Relaxed structures from a DFT study of Ir on Mo's site at the 1/2⟨111⟩ 71° mixed dislocation in Mo (Im-3m)

They can include metastable forms and reference structures, such as a clean host or a free molecule. Learned potentials proposed many of the starting structures, and made any amorphous part.

The defect in the dipole's cell (IrMo608), relaxed in PBEsol with the first 420 atoms held:
609
Lattice="37.2058 0 -0.4518 1.2365 31.0146 0.4354 0 0 8.1315" pbc="T T T"
Mo 36.503 13.11 -0.17
Mo 28.993 4.07 -0.117
Mo 36.82 4.25 -0.085
Mo 21.181 4.267 -0.144
Mo 25.13 6.333 -0.12
Mo 32.86 6.316 -0.112
Mo 17.371 6.608 -0.111
Mo 28.992 8.49 -0.117
Mo 36.648 8.634 -0.127
Mo 21.357 8.67 -0.1
Mo 32.789 10.741 -0.128
Mo 25.204 10.775 -0.101
Mo 28.992 12.929 -0.115
Mo 21.506 13.174 -0.055
Mo 13.905 9.036 0.001
Mo 17.725 11.089 -0.047
Mo 14.124 13.567 0.037
Mo 17.855 15.637 0.018
Mo 10.41 11.468 0.111
Mo 10.399 15.875 0.106
Mo 6.924 9.01 0.228
Mo 6.688 13.537 0.182
Mo 2.95 15.581 0.2
Mo 3.434 6.584 0.337
Mo 3.089 11.046 0.273
Mo 3.693 2.279 0.429
Mo 7.634 4.643 0.438
Mo 38.205 30.953 0.424
Mo 7.77 0.3 0.521
Mo 15.705 0.194 0.643
Mo 11.747 2.535 0.604
Mo 19.779 2.158 0.719
Mo 15.888 4.507 0.737
Mo 11.963 6.821 0.708
Mo 35.222 15.301 0.719
Mo 35.569 2.031 0.842
Mo 31.592 4.093 0.797
Mo 23.794 4.17 0.767
Mo 27.705 6.286 0.785
Mo 35.445 6.386 0.794
Mo 19.969 6.503 0.786
Mo 31.546 8.502 0.784
Mo 23.896 8.584 0.795
Mo 16.336 8.886 0.841
Mo 27.727 10.72 0.792
Mo 35.31 10.815 0.764
Mo 20.198 10.967 0.831
Mo 31.505 12.939 0.774
Mo 23.987 13.062 0.827
Mo 16.582 13.432 0.902
Mo 20.321 15.509 0.894
Mo 5.072 28.987 0.946
Mo 9.275 9.206 1.041
Mo 12.848 11.391 0.952
Mo 9.16 13.642 1.036
Mo 12.898 15.846 0.98
Mo 16.654 17.957 0.961
Mo 9.136 18.08 1.014
Mo 5.331 20.204 1.024
Mo 12.914 20.298 0.997
Mo 16.745 22.435 0.993
Mo 9.094 22.517 1.004
Mo 5.196 24.632 0.994
Mo 12.935 24.733 1.003
Mo 16.847 26.849 1.021
Mo 9.049 26.926 0.991
Mo 12.955 29.146 1.013
Mo 5.542 11.198 1.137
Mo 5.418 15.718 1.07
Mo 1.664 17.777 1.082
Mo 6.079 6.699 1.244
Mo 1.978 8.735 1.219
Mo 1.771 13.242 1.159
Mo 2.253 4.361 1.279
Mo 2.436 0.066 1.365
Mo 6.379 2.417 1.367
Mo 10.411 0.344 1.469
Mo 10.405 4.759 1.465
Mo 18.37 0.067 1.57
Mo 14.434 2.425 1.569
Mo 37.691 15.438 1.589
Mo 26.396 4.1 1.68
Mo 34.199 4.157 1.712
Mo 18.549 4.379 1.656
Mo 30.28 6.28 1.691
Mo 22.553 6.41 1.687
Mo 14.726 6.717 1.691
Mo 26.442 8.519 1.693
Mo 34.1 8.553 1.686
Mo 18.83 8.77 1.719
Mo 30.258 10.707 1.687
Mo 22.694 10.862 1.719
Mo 26.483 12.975 1.71
Mo 34.012 13.005 1.66
Mo 15.277 11.234 1.798
Mo 19.039 13.299 1.776
Mo 19.135 17.845 1.843
Mo 11.562 9.219 1.891
Mo 11.65 13.653 1.893
Mo 7.902 15.827 1.942
Mo 15.384 15.757 1.855
Mo 11.649 18.09 1.903
Mo 15.437 20.244 1.889
Mo 7.852 20.278 1.916
Mo 3.993 22.384 1.915
Mo 11.648 22.529 1.905
Mo 7.78 24.703 1.9
Mo 15.511 24.686 1.909
Mo 3.821 26.769 1.873
Mo 11.648 26.949 1.905
Mo 7.714 29.086 1.871
Mo 15.577 29.082 1.937
Mo 7.973 11.368 1.982
Mo 4.231 13.387 2.03
Mo 4.138 17.908 1.959
Mo 0.83 6.478 2.149
Mo 4.482 8.855 2.097
Mo 0.609 10.919 2.105
Mo 1.02 2.149 2.216
Mo 4.919 4.491 2.198
Mo 8.834 6.815 2.218
Mo 5.109 0.192 2.293
Mo 9.07 2.532 2.331
Mo 13.05 0.301 2.416
Mo 17.114 2.289 2.507
Mo 13.177 4.653 2.495
Mo 36.503 13.11 2.54
Mo 28.993 4.07 2.593
Mo 36.82 4.25 2.625
Mo 21.181 4.267 2.567
Mo 25.13 6.333 2.59
Mo 32.86 6.316 2.599
Mo 17.371 6.608 2.6
Mo 28.992 8.49 2.594
Mo 36.648 8.634 2.584
Mo 21.357 8.67 2.61
Mo 32.789 10.741 2.583
Mo 25.204 10.775 2.61
Mo 28.992 12.929 2.596
Mo 13.905 9.036 2.712
Mo 17.725 11.089 2.663
Mo 21.506 13.174 2.656
Mo 14.124 13.567 2.748
Mo 17.855 15.637 2.729
Mo 2.414 28.87 2.735
Mo 10.41 11.467 2.822
Mo 10.399 15.875 2.816
Mo 6.629 18.014 2.839
Mo 14.158 18.044 2.789
Mo 2.826 20.1 2.846
Mo 17.947 20.157 2.78
Mo 10.383 20.311 2.812
Mo 6.541 22.465 2.813
Mo 14.199 22.5 2.805
Mo 2.604 24.541 2.802
Mo 10.36 24.739 2.807
Mo 6.441 26.862 2.786
Mo 14.244 26.919 2.819
Mo 10.339 29.147 2.796
Mo 6.924 9.01 2.939
Mo 6.688 13.537 2.893
Mo 2.95 15.581 2.911
Mo 18.212 28.98 2.86
Mo 3.434 6.584 3.047
Mo 3.089 11.046 2.983
Mo 3.693 2.279 3.139
Mo 7.634 4.643 3.148
Mo 38.205 30.953 3.135
Mo 7.77 0.3 3.232
Mo 11.747 2.535 3.315
Mo 15.705 0.194 3.353
Mo 19.779 2.158 3.43
Mo 15.888 4.507 3.448
Mo 11.963 6.821 3.419
Mo 35.222 15.301 3.429
Mo 31.592 4.093 3.508
Mo 23.794 4.17 3.477
Mo 27.705 6.286 3.495
Mo 35.445 6.386 3.505
Mo 19.969 6.503 3.497
Mo 31.546 8.502 3.495
Mo 23.896 8.584 3.505
Mo 27.727 10.72 3.502
Mo 35.31 10.815 3.475
Mo 20.198 10.967 3.542
Mo 31.505 12.939 3.485
Mo 23.987 13.062 3.537
Mo 35.569 2.031 3.553
Mo 16.336 8.886 3.552
Mo 16.582 13.432 3.612
Mo 20.321 15.509 3.605
Mo 12.848 11.391 3.662
Mo 9.16 13.642 3.746
Mo 12.898 15.846 3.691
Mo 16.654 17.957 3.672
Mo 9.136 18.08 3.725
Mo 5.331 20.204 3.735
Mo 12.914 20.298 3.707
Mo 16.745 22.435 3.704
Mo 9.094 22.517 3.714
Mo 5.196 24.632 3.704
Mo 12.935 24.733 3.714
Mo 16.847 26.849 3.732
Mo 9.049 26.926 3.701
Mo 5.072 28.987 3.657
Mo 12.955 29.146 3.724
Mo 9.274 9.205 3.752
Mo 5.542 11.198 3.848
Mo 5.418 15.718 3.78
Mo 1.664 17.777 3.792
Mo 1.978 8.735 3.929
Mo 1.771 13.242 3.869
Mo 2.253 4.361 3.99
Mo 6.079 6.699 3.954
Mo 2.436 0.066 4.075
Mo 6.379 2.417 4.078
Mo 10.411 0.344 4.179
Mo 10.405 4.759 4.176
Mo 18.37 0.067 4.28
Mo 14.434 2.425 4.279
Mo 37.691 15.438 4.299
Mo 26.396 4.1 4.39
Mo 34.199 4.157 4.423
Mo 18.549 4.379 4.367
Mo 30.28 6.28 4.402
Mo 22.553 6.41 4.398
Mo 14.726 6.717 4.402
Mo 26.442 8.519 4.404
Mo 34.1 8.553 4.396
Mo 18.83 8.77 4.429
Mo 30.258 10.707 4.397
Mo 22.694 10.862 4.429
Mo 26.483 12.975 4.42
Mo 34.012 13.005 4.37
Mo 15.277 11.234 4.509
Mo 19.039 13.299 4.487
Mo 11.562 9.219 4.602
Mo 11.65 13.653 4.603
Mo 15.384 15.757 4.565
Mo 19.135 17.845 4.553
Mo 11.649 18.09 4.613
Mo 15.437 20.244 4.6
Mo 7.852 20.278 4.627
Mo 3.993 22.384 4.626
Mo 11.648 22.529 4.616
Mo 7.78 24.703 4.61
Mo 15.511 24.686 4.619
Mo 3.821 26.769 4.584
Mo 11.648 26.949 4.616
Mo 7.714 29.086 4.581
Mo 15.577 29.082 4.647
Mo 7.973 11.368 4.693
Mo 4.231 13.387 4.741
Mo 7.902 15.827 4.653
Mo 4.138 17.908 4.669
Mo 4.482 8.855 4.808
Mo 0.609 10.919 4.816
Mo 1.02 2.149 4.926
Mo 4.919 4.491 4.909
Mo 0.83 6.478 4.86
Mo 8.834 6.815 4.928
Mo 5.109 0.192 5.004
Mo 9.07 2.532 5.041
Mo 13.05 0.301 5.126
Mo 17.114 2.289 5.218
Mo 13.177 4.653 5.205
Mo 28.993 4.07 5.304
Mo 36.82 4.25 5.336
Mo 21.181 4.267 5.277
Mo 25.13 6.333 5.301
Mo 32.86 6.316 5.309
Mo 17.371 6.608 5.31
Mo 28.992 8.49 5.304
Mo 36.648 8.634 5.294
Mo 21.357 8.67 5.321
Mo 32.788 10.741 5.293
Mo 25.204 10.775 5.32
Mo 28.992 12.929 5.307
Mo 36.503 13.11 5.251
Mo 13.905 9.036 5.422
Mo 17.725 11.089 5.374
Mo 21.506 13.174 5.366
Mo 17.855 15.637 5.439
Mo 2.414 28.87 5.445
Mo 10.41 11.467 5.532
Mo 14.124 13.567 5.459
Mo 10.399 15.875 5.527
Mo 14.158 18.044 5.5
Mo 17.947 20.157 5.49
Mo 10.383 20.311 5.522
Mo 6.541 22.465 5.524
Mo 14.199 22.5 5.516
Mo 2.604 24.541 5.512
Mo 10.36 24.739 5.518
Mo 6.441 26.862 5.497
Mo 14.244 26.919 5.529
Mo 10.339 29.147 5.507
Mo 6.924 9.01 5.649
Mo 6.688 13.537 5.603
Mo 2.95 15.581 5.621
Mo 6.629 18.014 5.55
Mo 2.826 20.1 5.556
Mo 18.212 28.98 5.57
Mo 3.089 11.046 5.694
Mo 3.693 2.279 5.85
Mo 3.434 6.584 5.758
Mo 38.205 30.953 5.845
Mo 7.77 0.3 5.942
Mo 7.634 4.642 5.859
Mo 11.747 2.535 6.025
Mo 15.705 0.194 6.064
Mo 19.779 2.158 6.14
Mo 11.963 6.821 6.129
Mo 35.222 15.301 6.14
Mo 31.592 4.093 6.218
Mo 23.794 4.17 6.188
Mo 15.888 4.507 6.158
Mo 27.705 6.286 6.206
Mo 35.445 6.386 6.215
Mo 19.969 6.503 6.207
Mo 31.546 8.502 6.205
Mo 23.896 8.584 6.216
Mo 27.727 10.72 6.213
Mo 35.31 10.815 6.185
Mo 31.505 12.939 6.195
Mo 23.987 13.062 6.248
Mo 35.569 2.031 6.263
Mo 16.336 8.886 6.262
Mo 20.198 10.967 6.252
Mo 16.582 13.432 6.323
Mo 20.321 15.509 6.315
Mo 12.848 11.39 6.373
Mo 12.898 15.846 6.401
Mo 16.654 17.957 6.382
Mo 9.136 18.08 6.435
Mo 5.331 20.204 6.445
Mo 12.914 20.298 6.418
Mo 16.745 22.435 6.415
Mo 9.094 22.517 6.425
Mo 5.196 24.632 6.415
Mo 12.935 24.733 6.424
Mo 16.847 26.849 6.442
Mo 9.049 26.926 6.412
Mo 5.072 28.987 6.367
Mo 12.955 29.146 6.434
Mo 9.274 9.206 6.463
Mo 9.16 13.642 6.457
Mo 5.418 15.718 6.491
Mo 1.664 17.777 6.503
Mo 1.978 8.735 6.64
Mo 5.542 11.198 6.558
Mo 1.771 13.242 6.58
Mo 2.253 4.361 6.7
Mo 6.079 6.699 6.665
Mo 2.436 0.066 6.786
Mo 6.379 2.417 6.789
Mo 10.411 0.344 6.89
Mo 10.405 4.758 6.887
Mo 18.37 0.067 6.991
Mo 14.434 2.425 6.99
Mo 37.691 15.438 7.009
Mo 26.396 4.1 7.101
Mo 34.199 4.157 7.134
Mo 18.549 4.379 7.078
Mo 30.28 6.28 7.113
Mo 22.553 6.41 7.109
Mo 14.726 6.717 7.113
Mo 26.442 8.519 7.115
Mo 34.1 8.553 7.107
Mo 18.83 8.77 7.14
Mo 30.258 10.707 7.108
Mo 22.694 10.862 7.14
Mo 26.483 12.975 7.131
Mo 34.012 13.005 7.081
Mo 15.277 11.234 7.22
Mo 19.039 13.299 7.198
Mo 11.562 9.219 7.313
Mo 11.65 13.653 7.314
Mo 15.384 15.757 7.276
Mo 19.135 17.845 7.264
Mo 11.649 18.09 7.324
Mo 15.437 20.244 7.311
Mo 7.852 20.278 7.338
Mo 3.993 22.384 7.337
Mo 11.648 22.529 7.327
Mo 7.78 24.703 7.321
Mo 15.511 24.686 7.33
Mo 3.821 26.769 7.295
Mo 11.648 26.949 7.327
Mo 7.714 29.086 7.292
Mo 7.973 11.368 7.404
Mo 7.902 15.827 7.364
Mo 4.138 17.908 7.38
Mo 15.577 29.082 7.358
Mo 4.482 8.855 7.519
Mo 0.609 10.919 7.527
Mo 4.231 13.387 7.452
Mo 1.02 2.149 7.637
Mo 4.919 4.491 7.62
Mo 0.83 6.478 7.571
Mo 8.834 6.815 7.639
Mo 5.109 0.192 7.715
Mo 13.05 0.301 7.837
Mo 9.07 2.532 7.752
Mo 17.114 2.289 7.929
Mo 13.177 4.653 7.916
Mo 14.158 18.044 8.211
Mo 17.947 20.157 8.201
Mo 10.383 20.311 8.233
Mo 6.541 22.465 8.235
Mo 14.199 22.5 8.227
Mo 2.604 24.541 8.223
Mo 10.36 24.739 8.229
Mo 6.441 26.862 8.208
Mo 14.244 26.919 8.24
Mo 2.414 28.87 8.156
Mo 10.339 29.147 8.218
Mo 6.629 18.014 8.261
Mo 2.826 20.1 8.267
Mo 18.212 28.98 8.281
Mo 32.737 15.197 -0.155
Mo 25.065 1.931 -0.146
Mo 32.926 1.934 -0.081
Mo 25.257 15.26 -0.068
Mo 21.601 17.716 0.011
Mo 25.351 19.767 -0.015
Mo 21.802 22.247 0.07
Mo 25.91 24.273 0.103
Mo 22.097 26.638 0.136
Mo 26.228 28.564 0.233
Mo 22.277 30.948 0.221
Mo 30.285 26.356 0.277
Mo 30.231 30.674 0.322
Mo 34.272 28.61 0.423
Mo 35.092 19.826 0.65
Mo 34.576 24.322 0.552
Mo 31.477 17.389 0.749
Mo 31.329 21.843 0.739
Mo 27.684 1.871 0.776
Mo 27.744 15.174 0.806
Mo 27.787 19.647 0.833
Mo 24.058 17.581 0.886
Mo 24.289 22.118 0.944
Mo 20.438 20.049 0.956
Mo 1.457 22.282 1.021
Mo 20.672 24.517 1.001
Mo 1.186 26.658 0.961
Mo 24.765 26.496 1.056
Mo 20.866 28.86 1.072
Ir 29.374 24.131 1.198
Mo 28.903 28.466 1.192
Mo 24.944 30.813 1.152
Mo 32.875 30.726 1.269
Mo 33.026 26.379 1.353
Mo 36.952 28.742 1.361
Mo 37.549 19.973 1.515
Mo 37.217 24.434 1.45
Mo 22.431 2.035 1.641
Mo 33.949 17.487 1.606
Mo 33.703 22.017 1.554
Mo 30.3 1.872 1.703
Mo 30.241 15.15 1.681
Mo 26.517 17.451 1.746
Mo 30.216 19.578 1.671
Mo 22.785 15.379 1.768
Mo 22.91 19.924 1.833
Mo 26.722 21.993 1.782
Mo 19.281 22.349 1.888
Mo 23.257 24.405 1.906
Mo 19.461 26.754 1.933
Mo 27.494 26.286 2.012
Mo 23.538 28.721 1.996
Mo 27.595 30.702 2.087
Mo 31.582 28.492 2.172
Mo 35.535 30.83 2.207
Mo 31.887 24.182 2.322
Mo 35.733 26.534 2.302
Mo 36.158 22.163 2.401
Mo 36.407 17.634 2.469
Mo 32.658 19.666 2.509
Mo 25.066 1.931 2.563
Mo 32.928 1.936 2.63
Mo 32.737 15.198 2.555
Mo 25.259 15.262 2.643
Mo 28.991 17.373 2.601
Mo 29.07 21.86 2.599
Mo 21.6 17.717 2.721
Mo 25.36 19.788 2.695
Mo 21.801 22.246 2.779
Mo 25.873 24.283 2.815
Mo 18.088 24.61 2.812
Mo 22.094 26.638 2.846
Mo 26.22 28.573 2.938
Mo 22.277 30.949 2.932
Mo 30.268 26.245 3.04
Mo 30.23 30.67 3.033
Mo 34.267 28.607 3.133
Mo 34.606 24.32 3.265
Mo 35.091 19.826 3.359
Mo 27.684 1.87 3.487
Mo 27.744 15.175 3.517
Mo 31.477 17.387 3.459
Mo 27.785 19.629 3.545
Mo 31.361 21.809 3.471
Mo 24.057 17.579 3.593
Mo 20.438 20.05 3.667
Mo 24.286 22.119 3.658
Mo 1.456 22.282 3.732
Mo 20.667 24.517 3.714
Mo 1.186 26.658 3.671
Mo 28.56 24.188 3.796
Mo 24.761 26.498 3.769
Mo 20.867 28.859 3.782
Mo 28.901 28.462 3.893
Mo 24.943 30.814 3.862
Mo 32.874 30.723 3.978
Mo 33.025 26.382 4.064
Mo 36.954 28.743 4.071
Mo 37.55 19.972 4.226
Mo 37.211 24.436 4.163
Mo 33.948 17.489 4.315
Mo 33.716 22.017 4.266
Mo 30.3 1.873 4.412
Mo 22.433 2.033 4.352
Mo 30.24 15.149 4.392
Mo 30.217 19.568 4.38
Mo 22.785 15.379 4.479
Mo 26.516 17.452 4.454
Mo 22.908 19.923 4.541
Mo 26.716 21.969 4.483
Mo 19.28 22.348 4.599
Mo 23.262 24.406 4.614
Mo 19.461 26.754 4.644
Mo 27.464 26.345 4.739
Mo 23.537 28.723 4.707
Mo 27.591 30.709 4.796
Mo 31.572 28.482 4.874
Mo 35.535 30.829 4.916
Mo 31.852 24.202 5.015
Mo 35.735 26.538 5.015
Mo 36.158 22.162 5.114
Mo 36.407 17.634 5.179
Mo 32.659 19.661 5.226
Mo 25.066 1.931 5.274
Mo 32.926 1.934 5.34
Mo 32.737 15.198 5.266
Mo 28.993 17.372 5.314
Mo 29.058 21.823 5.305
Mo 25.258 15.26 5.353
Mo 21.6 17.716 5.432
Mo 25.35 19.768 5.405
Mo 21.797 22.249 5.491
Mo 25.903 24.287 5.538
Mo 18.087 24.61 5.523
Mo 22.097 26.635 5.558
Mo 22.277 30.948 5.642
Mo 30.231 26.245 5.73
Mo 26.224 28.564 5.656
Mo 30.23 30.67 5.741
Mo 34.272 28.61 5.841
Mo 34.572 24.323 5.971
Mo 35.095 19.824 6.069
Mo 27.684 1.869 6.197
Mo 27.743 15.177 6.227
Mo 31.475 17.386 6.17
Mo 27.786 19.627 6.249
Mo 31.35 21.83 6.173
Mo 24.058 17.58 6.304
Mo 20.439 20.05 6.378
Mo 24.28 22.117 6.359
Mo 1.457 22.283 6.443
Mo 20.667 24.516 6.425
Mo 1.186 26.658 6.382
Mo 24.763 26.498 6.484
Mo 20.866 28.86 6.493
Mo 28.687 24.184 6.563
Mo 28.892 28.484 6.603
Mo 24.945 30.811 6.573
Mo 32.876 30.723 6.687
Mo 33.03 26.392 6.772
Mo 36.954 28.744 6.783
Mo 37.55 19.973 6.937
Mo 37.212 24.435 6.873
Mo 33.947 17.488 7.026
Mo 33.702 22.018 6.986
Mo 30.301 1.873 7.123
Mo 22.432 2.034 7.063
Mo 30.242 15.149 7.103
Mo 30.222 19.577 7.099
Mo 22.785 15.378 7.191
Mo 26.518 17.451 7.169
Mo 26.684 21.946 7.179
Mo 22.905 19.921 7.255
Mo 19.28 22.349 7.31
Mo 23.275 24.407 7.328
Mo 19.461 26.754 7.354
Mo 23.537 28.721 7.419
Mo 27.505 26.304 7.477
Mo 27.594 30.706 7.51
Mo 31.588 28.504 7.582
Mo 35.536 30.83 7.627
Mo 31.825 24.231 7.708
Mo 35.731 26.531 7.723
Mo 36.156 22.165 7.823
Mo 36.407 17.633 7.89
Mo 32.664 19.659 7.934
Mo 28.99 17.376 8.025
Mo 28.999 21.846 8.006
Mo 18.087 24.611 8.234
